DFT results

When SrLaTeSe in R3m, No. 160 is calculated with r²SCAN-L, the electronic DOS in a window of about ±0.4 eV centered on the Fermi energy is 0.519 states/eV per atom.
We ran HSE06 on Sc₆OsTe₂ in P6̄2m, No. 189 and found that its electronic DOS in a window of about ±0.4 eV centered on the Fermi energy is 0.675 states/eV per atom.
We ran HSE06 on a neutral zinc vacancy (VZn) (site 2 of 2) in AgCuZn₂ in I4̄m2, No. 119 (calculated in a cell of 36 atoms) and found that its electronic DOS in a window of about ±0.4 eV centered on the Fermi energy is 0.212 states/eV per atom.
When germanium-site silicon (SiGe) in a sheet of TaGeTe₄ (1 of 6 replaced) is calculated with r²SCAN (remark: doubtful: the cells may differ in a second way, such as a distortion that only some of them made, so their differences needn't come from the stated change), the electronic DOS in a window of about ±0.4 eV centered on the Fermi energy is 0.316 states/eV per atom.
We ran optB88-vdW on IrRh₂Al₃ in P4/mmm, No. 123 and found that its electronic DOS in a window of about ±0.4 eV centered on the Fermi energy is 0.311 states/eV per atom.
When oxygen-site phosphorus (PO) (next to 2 Ir) in yttrium iridate in Fd3̄m, No. 227 (1 of 28 replaced) is calculated with PBEsol, the electronic DOS in a window of about ±0.4 eV centered on the Fermi energy is 0.417 states/eV per atom.
When HfTa₂Nb₂C₅ in R3̄m, No. 166 is calculated with r²SCAN+SOC, the electronic DOS in a window of about ±0.4 eV centered on the Fermi energy is 0.281 states/eV per atom.
When cobalt-site platinum (PtCo) in ScNbCo₄ in F4̄3m, No. 216 (1 of 16 replaced) is calculated with optB86b-vdW, the electronic DOS in a window of about ±0.4 eV centered on the Fermi energy is 1.296 states/eV per atom.